According to harmonic transition-state theory on optB88-vdW//rev-vdW-DF2, the elementary step WO2Cl2* + SiI3* → WO2Cl* + SiClI3* on Si-terminated tetragonal WSi2(112) (remark: the same calculation in rev-vdW-DF2 missed its lab check on barriers; only an estimate, as no saddle converged; further bonds break past the saddle) has a log10 of the forward rate constant in s⁻¹ at 200 °C, per site at unit coverages of -0.3, a log10 of the forward rate constant in s⁻¹ at 300 °C, per site at unit coverages of 1.9 and a log10 of the forward rate constant in s⁻¹ at 400 °C, per site at unit coverages of 3.5.